| formula | symmetry | case | method | remark | result |
|---|---|---|---|---|---|
| Ti2ZnN | Cmcm, No. 63 | slab: large | RPBE | - | RPBE adsorption energy of H -0.47 eV |
| (001)-oriented Ta12SnSe3 surface | P4mm, No. 99 | slab: large | RPBE | relaxed again to a c axis 22% longer than its try's | RPBE adsorption energy of H 0.07 eV; RPBE adsorption energy of N -0.38 eV; hydrogen adsorption energy minus nitrogen adsorption energy calculated with the RPBE functional 0.45 eV |
| (001)-oriented CsIn3Br6 surface | Pnnm, No. 58 | - | RPBE | relaxed again into space group P2_1/c, with a volume 32% larger than its try's | RPBE adsorption energy of H 1.08 eV |
| (102)-oriented Li2NiZnSb2 surface | I-42d, No. 122 | - | RPBE | - | RPBE adsorption energy of H -0.10 eV |
| (110)-oriented ZnRuP2O7 surface | P2_1/c, No. 14 | - | RPBE | - | RPBE adsorption energy of H -1.93 eV |
| AgMo2(PO4)3 | C2/c | (11-1) surface | RPBE | - | RPBE adsorption energy of H -0.71 eV |
| (001)-oriented Ta6NbPdSe surface | P4/nmm, No. 129 | - | RPBE | - | RPBE adsorption energy of H 0.58 eV |
| (001)-oriented MnTiN2 surface | P4/nmm, No. 129 | slab: large | RPBE | - | RPBE adsorption energy of H 0.07 eV; adsorption energy of OH calculated with the RPBE functional 0.29 eV; ΔE_H* − ΔE_OH* from RPBE -0.22 eV |
| (0001)-oriented Ti4Al2C3 surface | P-3m1, No. 164 | - | RPBE | - | RPBE adsorption energy of H 0.18 eV |
| (11-1)-oriented K3InO3 surface | C2/m, No. 12 | - | RPBE | relaxed again to a volume 13% larger than its try's | RPBE adsorption energy of H -0.30 eV |
| RhIrP | Fm-3m | (111) surface | RPBE | - | RPBE adsorption energy of H -0.23 eV; RPBE adsorption energy of S -0.53 eV; hydrogen adsorption energy minus sulfur adsorption energy calculated with the RPBE functional 0.30 eV |
| (119)-oriented Pd8Au7In3 surface | Amm2, No. 38 | - | RPBE | - | RPBE adsorption energy of H -0.26 eV |
| (100)-oriented Eu3GaO surface | I4/mcm, No. 140 | - | RPBE | - | RPBE adsorption energy of H -0.23 eV; adsorption energy of NH2 calculated with the RPBE functional -0.92 eV; ΔE_H* − ΔE_NH2* from RPBE 0.69 eV |
| (0001)-oriented Fe5Si3 surface | P6_3/mcm, No. 193 | slab: large | RPBE | - | RPBE adsorption energy of H -0.48 eV |
| MgPdTe | F-43m | (100) surface, slab: large | RPBE | - | RPBE adsorption energy of H 0.46 eV |
| (001)-oriented Ni2VPb surface | P4/nmm, No. 129 | slab: large | RPBE | - | RPBE adsorption energy of H -0.20 eV; adsorption energy of OH calculated with the RPBE functional 0.78 eV; ΔE_H* − ΔE_OH* from RPBE -0.98 eV |
| (100)-oriented MoFeSi2 surface | P2_1, No. 4 | slab: large | RPBE | - | RPBE adsorption energy of H -0.19 eV; RPBE adsorption energy of N -0.19 eV; hydrogen adsorption energy minus nitrogen adsorption energy calculated with the RPBE functional 0.00 eV |
| (0001)-oriented Sc2Ta4Al7 surface | R-3m, No. 166 | - | RPBE | - | RPBE adsorption energy of H -0.36 eV |
| (001)-oriented SrRu2Si2 surface | I4/mmm, No. 139 | slab: large | RPBE | - | RPBE adsorption energy of H -0.39 eV; adsorption energy of CH3 calculated with the RPBE functional 0.31 eV; ΔE_H* − ΔE_CH3* from RPBE -0.70 eV |
| (0001)-oriented FeCo7Cu2Te2 surface | P3m1, No. 156 | slab: large | RPBE | - | RPBE adsorption energy of H 0.86 eV |
| orthorhombic Cu2GeSe3 | Imm2 | (010) surface | RPBE | - | RPBE adsorption energy of H 0.44 eV |
| (0001)-oriented Nb3Al2C2 surface | P6_3/mmc, No. 194 | - | RPBE | - | RPBE adsorption energy of H -0.28 eV; adsorption energy of OH calculated with the RPBE functional -1.28 eV; ΔE_H* − ΔE_OH* from RPBE 1.00 eV |
| (001)-oriented Zr3H5 surface | C2/m, No. 12 | - | RPBE | - | RPBE adsorption energy of H -0.69 eV; RPBE adsorption energy of N -1.58 eV; hydrogen adsorption energy minus nitrogen adsorption energy calculated with the RPBE functional 0.89 eV |
| (001)-oriented Mo3GaSi5 surface | C2, No. 5 | slab: large | RPBE | - | RPBE adsorption energy of H -0.20 eV; adsorption energy of OH calculated with the RPBE functional -0.46 eV; ΔE_H* − ΔE_OH* from RPBE 0.26 eV |
| (110)-oriented Li2PtSn surface | F-43m, No. 216 | - | RPBE | - | RPBE adsorption energy of H -0.01 eV |
| (10-10)-oriented Rh3SbTe2 surface | P6_3/mmc, No. 194 | - | RPBE | - | RPBE adsorption energy of H -0.25 eV |
| Ni2Zn3Si | Fd-3m | (100) surface | RPBE | - | RPBE adsorption energy of H -0.27 eV; adsorption energy of CH3 calculated with the RPBE functional 0.95 eV; ΔE_H* − ΔE_CH3* from RPBE -1.22 eV |
| (10-1)-oriented Ca2La2CuSb4S12 surface | P1, No. 1 | - | RPBE | - | RPBE adsorption energy of H -0.76 eV; adsorption energy of OH calculated with the RPBE functional -0.02 eV; ΔE_H* − ΔE_OH* from RPBE -0.74 eV |
| (112)-oriented MgPdCd2 surface | I4/mmm, No. 139 | slab: large | RPBE | - | RPBE adsorption energy of H 0.12 eV; adsorption energy of CO calculated with the RPBE functional -0.60 eV; ΔE_H* − ΔE_CO* from RPBE 0.72 eV |
| TiCoGe | Pnma | (101) surface, slab: large | RPBE | - | RPBE adsorption energy of H -0.83 eV; RPBE adsorption energy of N -1.38 eV; hydrogen adsorption energy minus nitrogen adsorption energy calculated with the RPBE functional 0.55 eV |
| (100)-oriented Zr4ON3 surface | Pm-3m, No. 221 | slab: large | RPBE | - | RPBE adsorption energy of H -0.28 eV |
| ScNiB3 | Cmcm | (010) surface | RPBE | - | RPBE adsorption energy of H -0.63 eV; adsorption energy of OH calculated with the RPBE functional -0.43 eV; ΔE_H* − ΔE_OH* from RPBE -0.20 eV |